First-principles data

Within PET-OMAD-S+D3(BJ) (machine-learned potential), the wurtzite copper monochloride(10$\bar{1}$0) surface (6.6 Å thick layer) (remark: doubtful: the cells may differ in a second way, such as a distortion that only some of them made, so their differences needn't come from the stated change) is found to have a γ$_{surf}$ of 0.28 J/m^2.

the TaWSi$_4$(100) surface (Cmmm) (9.1 Å thick layer) was studied in PBEsol, where its γ$_{surf}$ equals 2.48 J/m^2.

Within LDA, the FeTi$_2$S$_4$(001) surface (C2/m) (10.0 Å thick layer) (remark: doubtful) is found to have a γ$_{surf}$ of 1.90 J/m^2.

the YSc$_2$In$_2$N$_5$(100) surface (C2/m) (9.5 Å thick layer) was studied in MACE-MPA-0 (machine-learned potential), where its γ$_{surf}$ equals 1.57 J/m^2.

the wurtzite aluminum monophosphide(10$\bar{1}$0) surface (16.7 Å thick layer) was studied in PBE+D3(BJ) (remark: doubtful: it includes the strain energy of another functional's geometry), where its γ$_{surf}$ equals 1.04 J/m^2.

the Ir$_2$SbAsS$_2$(001) surface (P2$_1$) (11.8 Å thick layer) was studied in PBEsol, where its γ$_{surf}$ equals 1.39 J/m^2.

the L10 NiFe(110) surface (P4/mmm) (5.2 Å thick layer) was studied in PBE (remark: doubtful: it includes the strain energy of another functional's geometry), where its γ$_{surf}$ equals 2.58 J/m^2.

the B20 ruthenium monosilicide(001) surface (11.7 Å thick layer) was studied in PBE (remark: doubtful: it includes the strain energy of another functional's geometry), where its γ$_{surf}$ equals 2.05 J/m^2.